DFT results

When the reaction SiHCl3(g) → SiHCl2* + Cl* (dissociative adsorption) at the two atoms of one dimer (bare Si and bare Si) on otherwise Br-covered Si(001) with a (2×1) reconstruction (surface cell area 2.36 nm²) is calculated with transition-state theory on HSE06-D3(BJ)//r2SCAN+rVV10 (remark: r2SCAN+rVV10 missed its lab check on barriers), the log10 of the reaction rate per free site in s⁻¹ from the gas at 1 Torr and 400 °C is 4.0, the log10 of the reaction rate per free site in s⁻¹ from the gas at 1 Torr and 600 °C is 3.4, the log10 of the reaction rate per free site in s⁻¹ from the gas at 1 Torr and 800 °C is 3.0, the log10 of the reaction rate per free site in s⁻¹ from the gas at 1 Torr and 1000 °C is 2.8, the log10 k_ads→TS (k in s⁻¹) at 400 °C is 10.0 and the log10 k_ads→TS (k in s⁻¹) at 600 °C is 10.5.
When the intermediate in the aqueous oxidation of the Si-H bond of Si(OSiH3)(SiH3)2-H (a cluster model of silicon's native oxide) by peracetic acid (3 further explicit waters, etchant at 1 mol/L, multistep oxidation; at this point: adduct) is calculated with B3LYP-D4/C-PCM, the Si–H distance to the leaving group is 1.491 Å.
We ran ωB97M-V//ωB97X-D3(BJ) on gaseous SiF4(NHMe2) (name: (dimethylamine)tetrafluorosilicon) and found that its energy change of the cation on relaxation from the neutral geometry (cation consists of weakly bound fragments) is -2.99 eV.
We ran CCSD(T)//ωB97X-D3(BJ) on the gas-phase dissociative electron attachment e⁻ + NEtMe2 → CH3N(CH2)CH2CH3⁻ + H (parent molecule: ethyldimethylamine) (remark: not checked against measurements) and found that its thermochemical reaction threshold ΔE(0 K) is 4.14 eV.
We ran hybrid DFT (HSE06) on F on C's site next to N on C's site in 4H-SiC in P63mc (4H polytype, charge -1, spin 1/2, on the hexagonal site of C and the quasi-cubic site of C, about C1 symmetry, nucleus: F with 2 Si at 1.63 to 2.01 Å, part of the defect, 2.01 Å from the atom with the most spin) and found that its local spin population from Voronoi analysis is 0.034 electrons and its Np↑ − Np↓ in the atom's PAW sphere is 0.014 electrons.
When a shorted capacitor of wurtzite Al0.67Sc0.33N (0001) on Pt(111) and under Al(111) (8 cation planes thick, ordered alloy with zigzag chains of the rarer cation, fcc Pt and fcc Al strained to fit the film, abrupt single-domain model, polarized toward the top interface) is calculated with RPBE on r2SCAN+rVV10 geometries (remark: the same calculation in HSE06 missed its lab check), the Schottky barrier for electrons ΦBn (P away from the contact) is 1.53 eV, the electron Schottky barrier height with polarization pointing toward the interface is 0.87 eV, the hole barrier height for polarization directed away from the interface is 1.24 eV and the hole Schottky barrier height with polarization pointing toward the interface is 1.89 eV.
We ran scalar-relativistic CCSD(T) on an isolated pair of neutral Si and Te atoms (lowest electronic state found, relative to the separate atoms) (remark: not checked against measurements) and found that its pair potential V(r) at r = 0.25 Å is 7766.3 eV, its pair potential V(r) at r = 0.3 Å is 5183.6 eV, its pair potential V(r) at r = 0.35 Å is 3590.8 eV, its pair potential V(r) at r = 0.45 Å is 1831.5 eV, its pair potential V(r) at r = 0.5 Å is 1361.8 eV and its pair potential V(r) at r = 0.6 Å is 808.2 eV.
We ran DFT (r2SCAN) on an O atom (bonded to 1 In, 1 Ga and 2 Zn; 3.01 Å from the defect) at an O vacancy holding one H (charge -1; as H on metal; the missing O was bonded to 1 In, 1 Ga and 1 Zn; nearest metals Ga at 1.8 Å, Zn at 2.1 Å, In at 2.6 Å, Zn at 2.7 Å and Zn at 3.3 Å) in amorphous InGaZnO₄ (remark: not checked against measurements; a learned potential made the glass; it may ionize in a larger cell; metals trap two of the electrons, and in HSE06 such forms are almost never as stable as charge +1; includes a lasting rearrangement of the glass; without the cell's charged background, about 0.2 eV higher per unit of positive charge; with the core hole its sign may differ) and found that its initial-state oxygen 1s core-electron binding energy minus its mean value in the film without defects is -0.08 eV and its O 1s binding energy shift in the initial-state approximation, relative to the same atom without the defect is -0.65 eV.
When CH₃NH₂* on Al/Ni-terminated NiAl(110) is calculated with RPBE//rev-vdW-DF2 (remark: the same calculation in rev-vdW-DF2 missed its lab check on binding energies), the ΔG of adsorption at 200 °C and a pressure of 10 Pa, harmonic adsorbate model is 0.73 eV, the ΔG of adsorption at 300 °C and a pressure of 10 Pa, harmonic adsorbate model is 0.97 eV and the ΔG of adsorption at 400 °C and a pressure of 10 Pa, harmonic adsorbate model is 1.21 eV.
We ran r2SCAN + Boltzmann transport on NaCl-type SnP (remark: this method missed its lab check) and found that its electron mean free path at 295 K, ρλ/ρph is 10.1 nm and its electronic mean free path at 295 K, weighted by contribution to the current is 10.6 nm.
When As in place of one N atom 2.4 Å below the N-terminated ε-TaN(10-11) surface is calculated with BEEF-vdW on rescaled rev-vdW-DF2 geometries (remark: the same calculation in rev-vdW-DF2 missed its lab check on pure metals), the substitution energy (As taken from gaseous AsH3 minus 3/2 H2, N returned to gaseous NH3 minus 3/2 H2) is 4.27 eV and the segregation energy relative to the equivalent site 4.8 Å below the surface (negative if this site is favored) is -0.19 eV.
We ran DFT (r2SCAN) on interstitial H₂ in an amorphous In–Ga–Zn oxide with atomic ratio In:Ga:Zn = 2:1:2 (avg. of sites next to voids, EC − EF = 0, ref. H₂(g)) (remark: a learned potential made the glass; not checked against measurements) and found that its defect formation energy for undissociated H₂ at charge 0 is 0.16 eV.
When the breaking of the Si-O bond in a cluster model of SiO₂, Si(OH)₂F-OSiH₃, on reaction with OH⁻ in the aqueous phase (1 further explicit water, etchant at 1 mol/L, associative path) is calculated with DLPNO-CCSD(T)/CBS//B3LYP-D4 plus ωB97M-V/SMD solvation (remark: this method missed its lab check; the change with temperature is unreliable; with so few waters the separated reactants lie too high, so the etchant seems too reactive), the log10 of the reaction rate per bond in 1/s from the Eyring equation at 80 °C with 1 M etchant is 4.9.
We ran RPBE-D3//r2SCAN+rVV10 on β-phase Si₃N₄(0001) with 6.0 NH₂ and 6.0 NH per square nanometre and H₂Se adsorbed on it (molecular adsorption, coverage 0.67 nm⁻²) (remark: not checked against measurements; at best metastable, as a reacted form is lower in r2SCAN+rVV10) and found that its adsorbate binding energy Eb (more negative = stronger binding) is -0.33 eV.
When the gas-phase ion-pair formation e⁻ + CHClBr → CHBr⁺ + Cl⁻ + e⁻ is calculated with CCSD(T)//ωB97X-D3(BJ) (remark: not checked against measurements), the thermochemical reaction threshold ΔE(0 K) is 9.00 eV.
We ran r2SCAN+rVV10 on the etch step *NbF + *F → NbF2(g) (the Nb is an adatom, and takes F from the terrace) on Nb(110) with 0.8 F per nm² on its terrace (1.23 nm² cell) (remark: not checked against measurements; a higher saddle may lie on the way; the open-shell product is less sure) and found that its overall activation energy with desorption included, taken as the largest climb from any state to a later one is 4.60 eV.
When a hydrogen interstitial paired with a nitrogen self-interstitial in GaN (gallium nitride) (charge +1, spin 1/2, about C1 symmetry, nucleus: N with 1 H at 1.03 Å, 1 N at 1.34 Å and 2 Ga at 1.97 to 1.99 Å, part of the defect, 1.34 Å from the atom with the most spin) is calculated with r2SCAN on HSE06 geometries (remark: in a test radical the isotropic part was over 25% off the all-electron value), the isotropic hyperfine parameter A_iso of ¹⁴N is 9.88 MHz and the axial part b of the ¹⁴N hyperfine interaction (A∥ = a_iso + 2b) is 11.1 MHz.
We ran DD-RSH-CAM on a lithium interstitial in A-La₂O₃ (remark: a lower state may be missing; a less sure level; may be too shallow; r2SCAN misplaces the host's 4f levels; the carriers may be the host's own; the host's gap may be too wide; this method missed its lab check) and found that its (0/+1) CTL above the VBM is 5.50 eV and its (0/+1) CTL below the CBM is 0.78 eV.
When an O vacancy near the interface of monoclinic HfO2(001) on amorphous SiO2 (1.5 Å into the monoclinic HfO2 from interface 1) is calculated with HISS (remark: one site in one model; shallow levels aren't counted), the stable charge q for EF at the VBM of monoclinic HfO₂ is 2 e and the q_stable (EF at CBM of m-HfO₂) is -1 e.
We ran r2SCAN+rVV10//rev-vdW-DF2 on breakdown of CHOH already adsorbed on molybdenum (110) into CH* and OH* (remark: the same calculation in rev-vdW-DF2 missed its lab check) and found that its forward barrier Ea,fwd, referenced to the adsorbed reactant is 0.21 eV.
When the gas-phase dissociative ionization e⁻ + InMe(OEt) → InMe⁺ + OEt + 2 e⁻ is calculated with B2GP-PLYP-D3(BJ)//ωB97X-D3(BJ) (remark: not checked against measurements; a structure keeps a stray imaginary mode), the thermochemical reaction threshold ΔE(0 K) is 9.16 eV.
When the band of the bend of CH bonded to two C (mixed with the C-C stretch of CH bonded to two C; the highest in wavenumber of 9 such; one mode per cell) at the reacting site after the step OH* + aniline → NHPh* + H2O on hydroxylated monoclinic HfO₂(1̄11) with terminal and bridging OH densities of 2.3 and 2.3 nm⁻² respectively (1.3 nm² supercell) is calculated with r2SCAN+rVV10 (remark: the product may have lower forms), the relative contribution of the named vibration to the band is 65 %.
We ran harmonic transition-state theory on optB88-vdW//rev-vdW-DF2 on the reaction Rh(C2H5)Cl2* → RhCl2* + C2H5* on Rh(111) (remark: the same calculation in rev-vdW-DF2 missed its lab check on barriers) and found that its log10 of the rate constant of the forward reaction in s⁻¹ at 200 °C is 6.8, its log10 of the rate constant of the forward reaction in s⁻¹ at 300 °C is 7.7, its log10 of the rate constant of the forward reaction in s⁻¹ at 400 °C is 8.4 and its log10 of the reverse rate constant in s⁻¹ at 300 °C, per site at unit coverages is 6.8.
When a free-standing (100) film of 6 cation layers cut from antipolar orthorhombic (Pbca) ZrO2 (indexed on a 10.1 × 5.3 × 5.1 Å cell, with 2 × (O replaced by 2 F) on each face per 27 Å² cell) is calculated with r2SCAN+rVV10 (remark: not checked against measurements), the surface energy σ (mean of both faces, relative to the crystal and free HF and H2O at 0 K) is -1.03 J/m^2, the energy above the monoclinic bulk (space group P21/c), with HF and H₂O referenced to the free molecules at 0 K is -267.1 meV per cation, the total energy of the corresponding bulk phase relative to the bulk m-phase (P21/c) is 21.0 meV per cation, the oxygen-to-fluorine substitution energy of the bare film per O replaced by 2 F (reactant HF, byproduct H₂O, negative if favorable) is -2.633 eV, the absolute vacuum-level difference between the two surfaces is 0.00 eV and the ionization potential change ΔI compared with the bare slab (bulk valence band top to vacuum level, both faces averaged) is 0.32 eV.
When W in Im3̄m ([111] compression with full transverse and shear relaxation) is calculated with DFT (r2SCAN), the dilatation ΔV/V0 at an applied compressive strain of 12% is -5.7 %, the dilatation ΔV/V0 at an applied compressive strain of 14% is -6.8 % and the dilatation ΔV/V0 at an applied compressive strain of 16% is -7.7 %.
When the gas-phase dissociative ionization e⁻ + RhFCl2 → RhCl2 + F⁺ + 2 e⁻ is calculated with r2SCAN-D4//ωB97X-D3(BJ) (remark: not checked against measurements), the thermochemical reaction threshold ΔE(0 K) is 20.86 eV.
When splitting of chemisorbed CHNH₂ into adsorbed CHNH and a hydrogen adatom on Al-terminated Al₃Ta(110) is calculated with rev-vdW-DF2, the length of the breaking N-H bond in the transition state is 1.64 Å, the TS imaginary mode frequency with a frozen slab (absolute value) is 1129 cm⁻¹, the net Bader charge of the adsorbate at the transition state is -1.82 e and the zero-point energy correction to the forward activation energy is -0.23 eV.
We ran HSE06+rVV10 on r2SCAN+rVV10 geometries on 1T-HfS₂ monolayer, free-standing, with one top-side S point vacancy and one K atom (remark: the same calculation in r2SCAN+rVV10 missed its lab check) and found that its ETS (through-sheet penetration, free atom = 0) is 2.04 eV and its transition-state energy for passing through the sheet, relative to an adatom on the pristine sheet is 4.70 eV.
When an O atom (neighbours Ga at 1.83 Å (which has 4 O), Ga at 1.84 Å (5 O), Zn at 1.98 Å (4 O); 3.17 Å from the defect) at an O vacancy holding one H (charge +1; as H on metal; the missing O was bonded to 1 In and 2 Ga; nearest metals Ga at 1.8 Å, In at 2.1 Å, Ga at 2.8 Å, Ga at 3.2 Å and Ga at 3.2 Å) in amorphous In-Ga-Zn oxide (In:Ga:Zn = 1:3:2) is calculated with DFT (r2SCAN) (remark: such values missed their lab check; a learned potential made the glass; the sign means little, as η is near 1), the oxygen-17 quadrupolar coupling C_Q is -3.91 MHz and the electric field gradient asymmetry parameter is 1.
When Al(C₂H₅)I₂ adsorbed on the Al-terminated Al₃Ti(110) surface is calculated with RPBE//rev-vdW-DF2 (remark: the same calculation in rev-vdW-DF2 missed its lab check), the adsorption energy ΔE_ads (exothermic negative) is -0.96 eV and the energy of formation from Al(s), CH₄(g), HI(g) and H₂(g) is -1.28 eV.
When a Cl atom (bonded to Al, and to Ni of the surface) of intact adsorbed AlCl3 on bare NiSi(010), in the setting Pnma, whose b is the shortest axis (coverage 0.89 per nm²) is calculated with RPBE ΔSCF on r2SCAN+rVV10 geometries (remark: its lab check passed, but had no case like this; the thin slab distorts; the surface is metastable, as it has a lower form), the Cl 2p3/2 XPS peak position on a Fermi-referenced binding-energy scale calibrated with one measured line is 199.00 eV.
We ran DFT (r2SCAN) on low-density amorphous SiO₂ with a single Na interstitial (total cell charge +1, mean over cells of the lowest-energy site) (remark: the glass is a bond-switching model) and found that its atoms-in-molecules (AIM) charge on Na is 0.93 e and its total spin moment M_tot is 0 μ_B.